{"compound": "La2Ir2Pt4Zn", "space_group": "C2/m", "method": "r2SCAN+rVV10", "near-Fermi-level density of states (DOS, window half-width ≈ 0.4 eV) [states/eV per atom]": 0.737}
{"compound": "Cd2ZnSSe2", "space_group": "P3m1", "system": "(11-20) surface plane, 4.1 Å film", "method": "HSE", "surface energy γ [J/m2]": 0.26}
{"compound": "Na2NiVF7", "space_group": "Imma", "system": "neutral Va_{Ni}, 44-atom cell, from the pure elements", "method": "GGA-PBEsol", "remark": "not the ground state", "formation energy E_f [eV]": -0.63}
{"compound": "Cd2OS", "space_group": "P3m1", "system": "neutral Vac_{Cd} (next to 3 O and 1 S), 36-atom cell, from the pure elements", "method": "GGA-PBEsol", "remark": "doubtful", "formation energy E_f [eV]": 3.42}
{"compound": "stannite Ag2CdGeSe4", "system": "(100) surface plane, 8.8 Å film", "method": "LDA", "ionization energy [eV]": 5.65}
{"compound": "Ti5Ga2Sn", "space_group": "Fmmm", "method": "LDA", "near-Fermi-level density of states (DOS, window half-width ≈ 0.4 eV) [states/eV per atom]": 1.283}
{"compound": "Ir2Rh3NiPt", "space_group": "P-1", "method": "HISS", "volume [Å³ per atom]": 13.4}
{"compound": "K3B6O10Cl", "space_group": "R3m", "system": "Ba_{K}, 1 in 9", "method": "MS-PBEl", "net spin magnetic moment per cell [Bohr magnetons]": 0.999, "maximum site-projected spin moment [Bohr magnetons]": 0.196}
{"compound": "YS2", "space_group": "P2_1/c", "system": "(001) surface plane, 15.4 Å film", "method": "PET-MAD-S 1.6 (machine-learned potential)", "surface energy γ [J/m2]": 0.85}
{"compound": "TiCr3C2N2", "space_group": "C2/m", "method": "GGA-PBEsol", "remark": "doubtful: it relaxed to a cell whose proportions differ from the given one's by over 8%", "volume [Å³ per atom]": 8.4}
{"compound": "Mg5ZnGa2", "space_group": "P6_3/mmc", "system": "Au_{Mg} (4-fold site), 1 in 30", "method": "r²SCAN", "mean dopant–neighbour distance over the 4 closest atoms [Å]": 2.736, "volume change per atom [%]": -0.332}
{"compound": "PuB12", "space_group": "Fm-3m", "system": "(001) surface, 7.4 Å film", "method": "HSE", "near-Fermi-level density of states (DOS, window half-width ≈ 0.2 eV) [states/eV per atom]": 0.118, "spin polarization near the Fermi level [%]": -1.28, "maximum site-projected spin moment [Bohr magnetons]": 4.481}
{"compound": "HgZn3Te4", "space_group": "Pmm2", "method": "PET-OMat-S (machine-learned potential)", "Hill-averaged shear modulus GH [GPa]": 18.93, "E_VRH [GPa]": 49.08, "Poisson's ratio (Voigt–Reuss–Hill average)": 0.296, "longitudinal wave speed cL in a polycrystal [km/s]": 3.293, "transverse elastic wave velocity in the polycrystal [km/s]": 1.772, "θD from elastic constants [K]": 187.0}
{"compound": "In3Al3As5Sb", "space_group": "P3m1", "system": "neutral Vac_{As} (site 3 of 5), 36-atom cell, from the pure elements", "method": "GGA-PBEsol", "formation energy E_f [eV]": 2.49}
{"compound": "Ti3InS6", "space_group": "P-3m1", "system": "neutral S_{i}, 30-atom cell", "method": "rVV10", "remark": "doubtful: the cells may differ in a second way, such as a distortion that only some of them made, so their differences needn't come from the stated change", "near-Fermi-level density of states (DOS, window half-width ≈ 0.4 eV) [states/eV per atom]": 0.406}
{"compound": "WMo", "space_group": "P4/nmm", "system": "(100) surface plane, 8.9 Å film", "method": "r2SCAN+SOC", "vacuum work function [eV]": 4.76}
{"compound": "VRh3Ga2", "space_group": "P4/mmm", "system": "(110) surface plane, 8.0 Å film", "method": "vdW-DF-C09", "remark": "doubtful: it includes the strain energy of another functional's geometry", "surface energy γ [J/m2]": 2.14}
{"compound": "LuAu3", "space_group": "Pmmn", "system": "(100) surface, 7.4 Å film", "method": "GGA-PBEsol", "vacuum work function [eV]": 4.25}
{"compound": "Cu", "method": "TM", "near-Fermi-level density of states (DOS, window half-width ≈ 0.4 eV) [states/eV per atom]": 0.302}
{"compound": "Ti4C3O", "space_group": "Cmmm", "system": "neutral Vac_{C} (site 2 of 2), 32-atom cell, from the pure elements", "method": "GGA-PBEsol", "formation energy E_f [eV]": 0.87}
{"compound": "YCo2AlC", "space_group": "Cmcm", "method": "GGA-PBEsol", "lowest ω_opt(Γ) (< 0 if imaginary) [cm^-1]": 129.9}
{"compound": "thortveitite-type Lu2Si2O7", "system": "Hf_{Lu}, 1 in 6", "method": "vdW-DF-cx", "remark": "doubtful: differences from other cells or methods may come from unequal k-meshes, smearings or other settings", "maximum site-projected spin moment [Bohr magnetons]": 0.501}
{"compound": "1T-TaS2", "space_group": "P-3m1", "method": "PET-OMAD-S (machine-learned potential)", "remark": "doubtful: it includes the strain energy of another functional's geometry", "ΔEf [eV/atom]": -1.11, "measured": "TaS2 (hexagonal): formation enthalpy = -354 kJ/mol (298 K)"}
{"compound": "Fe", "space_group": "R-3m", "method": "GGA-PBEsol", "near-Fermi-level density of states (DOS, window half-width ≈ 0.2 eV) [states/eV per atom]": 1.268, "average band velocity magnitude at EF [10⁵ m/s]": 3.129}